DFT results

## Rb2WO2F4 (Cm)
DFT (r2SCAN) results
mass density: 5.11 g cm⁻³
decomposition energy ΔEd (compound minus competing phases): -69 meV/atom
cohesive energy Ec: 4.97 eV atom⁻¹

## Pb3SnGe4Te8 (Cm)
r2SCAN+rVV10 results
ΔEf: -0.21 eV atom⁻¹

## CoSbSe(010) surface (Pca21), no spin
DFT (r2SCAN) results
surface energy per unit area: 0.68 J/m2

## CsKAl2O4 (Pbca), temperature: 300
Boltzmann equation in r2SCAN+rVV10 results
mean relative phonon linewidth at 300 K (dispersion-corrected r2SCAN): 4.9 %
relative coherence contribution to the lattice thermal conductivity at 300 K (dispersion-corrected r2SCAN): 50 %